Within r2SCAN, the (310) surface of Ta3SiN4 in Pm-3m (ending in half a plane of Ta2N2 over TaSiN2) is found to have a tensile surface stress averaged over both faces and all in-plane directions of 5.0 N/m. The (0001) surface plane of SrBi2O4 in #166 (BiO termination above O) was studied in r2SCAN+rVV10, where its cleavage energy per unit area equals 18.4 meV/Å^2 and its isotropic surface stress f (tensile positive) equals 0.2 N/m. The (0001) surface of B13C2 in R-3m (ending in half a plane of B over 3 B) was studied in r2SCAN, where its surface energy γ equals 2.5 J/m². Within r2SCAN, the (001) surface of MgHf2In3 in Cmmm (ending in Hf2In over MgIn2) is found to have a work function φ of 4.3 eV. The (0 1 0) surface plane of tungstia in #57 (O termination above W, from the bulk band edges) was studied in r2SCAN, where its CBM depth below vacuum equals 6.2 eV. As measured, WO3 (P21/c) has an electron affinity of 6.4 eV. Dilute nitrogen-site boron in TaMoN in #129 was studied in r2SCAN (remark: with a chemical potential of -2.13 eV for the replaced atom), where its heat of solution ΔH_sol from the pure element equals -0.44 eV. The (0 0 1) surface plane of inverse spinel dizinc stannate in #74 (Zn termination above 2 O, from the bulk band edges) was studied in r2SCAN, where its ionization energy equals 5.9 eV. Experiment gives Zn2SnO4 (Fd-3m) an ionisation energy of 7.94 eV. Within r2SCAN with HSE06 band edges, antisite nitrogen on the aluminum sublattice in Al5C3N in #186 (site 2b at 1/3 2/3 0.89) (remark: further charges may be stable) is found to have a (0/-1) CTL above the VBM of 1.46 eV, a (0/-1) CTL below the CBM of 0.17 eV, a (-1/-2) CTL above the VBM of 1.55 eV and a (-1/-2) CTL below the CBM of 0.08 eV. Within r2SCAN, the (1 1 0) surface plane of bixbyite lutetium sesquioxide (O termination above LuO and, on the other side, Lu4O6 termination above O) is found to have a γ_avg of 1.48 J/m², an energy of filled surface states above the top of the valence band of 0.29 eV, an unoccupied surface-state position below the conduction band edge of 0.63 eV and a tensile surface stress averaged over both faces and all in-plane directions of 0.4 N/m. Within r2SCAN, the (11-20) surface of RbIO3 in R3m (ending in O over RbIO, from the bulk band edges) is found to have an ionization energy of 6.2 eV. The (1 0 0) surface plane of YAg in #221 (Ag termination above Y) was studied in r2SCAN, where its work function φ equals 4.0 eV. Within r2SCAN+U, a neutral oxygen vacancy defect in paramontroseite vanadium(IV) oxide (site 4c at 0.47 0.25 0.71, O-rich) (remark: Another defect let the crystal relax to a form that is 4 meV per atom lower, so the crystal may be unstable, though in a metal so small a gain may come from the sampling of k-points) is found to have a formation energy before geometry optimization of 4.30 eV and a change in net magnetisation of 2 μB. Within HSE06, migration of the copper interstitial in yttrium sesquioxide in #206 (bixbyite, charge state +1) (remark: The test that the top is a first-order saddle didn't settle) is found to have a migration barrier in all three dimensions of 0.79 eV. Within r2SCAN with HSE06 band edges, nitrogen-site carbon in magnesium germanium nitride in #8 (site 2a at 0.2 0 0.09) is found to have a FWHM at room temperature of the luminescence from electron capture by a centre of charge 0 of 0.51 eV. Within r2SCAN, the (1 1 0) surface plane of koutekite (Cu5As2) (Cu termination above As) is found to have a surface energy γ of 0.7 J/m². Within r2SCAN, the (11-21) surface of ZrRhGa in P-62m (ending in Rh over Ga and, on the other side, ending in 2 Rh over 2 Zr) is found to have a γ_avg of 1.68 J/m² and a tensile surface stress averaged over both faces and all in-plane directions of 1.7 N/m. Within r2SCAN on a learned potential's paths, vacancy-mediated nitrogen self-diffusion in β-tantalum heminitride (path: the easiest that leads in all three directions) is found to have a 3D migration barrier of 3.64 eV. A random solid solution of Ga1.875Lu0.125O3 in #12 was studied in r2SCAN, where its average gallium–oxygen nearest-neighbour (NN) separation equals 1.94 Å and its average lutetium–oxygen nearest-neighbour (NN) separation equals 2.12 Å. Within r2SCAN, a neutral phosphorus vacancy defect in β-lithium orthophosphate (P-rich) is found to have a formation energy before geometry optimization of 18.09 eV and a change in net magnetisation of 1 μB. CaCu2P2 in I4/mmm was studied in r2SCAN, where its nearest-neighbour spacing d(P–P) equals 2.30 Å, its Cu–P nearest-neighbor distance equals 2.37 Å and its Ca–P nearest-neighbor distance equals 3.05 Å. Interstitial copper in antifluorite disodium selenide was studied in r2SCAN+rVV10 with HSE06 band edges (remark: further charges may be stable), where its (+2/+1) CTL above the VBM equals 0.49 eV and its (+2/+1) CTL below the CBM equals 2.55 eV. Within r2SCAN+rVV10, the (1 0 1) surface plane of chalcopyrite zinc tin antimonide (a half layer of Sb termination above Zn) is found to have a Sb surface-atom displacement along the outward normal, referenced to the slab center of -0.17 Å. Within DD-RSH-CAM, titanium-site sodium in rutile titanium(IV) oxide (remark: further charges may be stable) is found to have a (+1/-3) CTL above the VBM of 1.11 eV and a (+1/-3) CTL below the CBM of 2.97 eV. Oxygen-site fluorine in Ga7AlO12 in #2 (site 2i at 0.45 0.22 0.44, in the growth that favours it most) was studied in r2SCAN with HSE06 band edges, where its defect formation energy with E_F halfway between the VBM and CBM equals -0.51 eV. Bi2Sn2S5 in #164 was studied in r2SCAN+rVV10, where its theoretical minimum vertical gap between the valence and conduction bands equals 0.64 eV and its theoretical E_g (with SOC) equals 0.12 eV. The (1 0 0) surface plane of TiCoPtZn in #216 (a half layer of TiZn termination above CoPt) was studied in r2SCAN, where its work function φ equals 3.6 eV. Within r2SCAN, the (100) surface of τ-MnAl in P4/mmm (ending in half a plane of Mn over Al) is found to have an isotropic surface stress f (tensile positive) of 1.4 N/m. Within HSE06, the (10-11) surface of Sr14Sn3As12 in R3 (ending in Sr over As, from the bulk band edges) is found to have a CBM depth below vacuum of 2.5 eV. Within r2SCAN+rVV10 with HSE06 band edges, selenium-site fluorine in InAsSe3 in #36 (site 4a at 0 0.42 0.32) (remark: further charges may be stable) is found to have a (+1/0) CTL above the VBM of 1.22 eV and a (+1/0) CTL below the CBM of 0.00 eV. Within r2SCAN with HSE06 band edges, Si on Sb's site in wurtzite-derived Mg2SbN3 in Cmc21 (in equilibrium with the phases into which the crystal would decompose) is found to have a defect formation energy at the valence band maximum (q = +3) of 1.68 eV, a defect formation energy at the valence band maximum (q = +2) of 1.42 eV, a defect formation energy at the valence band maximum (q = 0) of 1.70 eV and a defect formation energy at the valence band maximum (q = -1) of 2.97 eV. FeNb2Se6 in #12 was studied in r2SCAN+rVV10, where its Fe–Se nearest-neighbor distance equals 2.37 Å and its Nb–Se nearest-neighbor distance equals 2.61 Å. Within r2SCAN+rVV10, the (103) surface of Cu(IO3)2 in P21/m (ending in I over IO3 (out of Cu2I2O6), 2 O, I, O (out of 3 O), Cu2IO3 (out of Cu2I2O6), 2 O, O and I) is found to have an unoccupied surface-state position below the conduction band edge of 0.52 eV and an isotropic surface stress f (tensile positive) of -0.3 N/m.